Simulation summary

* NaAgZnSnS4 (I-4, tetragonal): DFT-PBEsol mean electron effective mass 0.18 m_e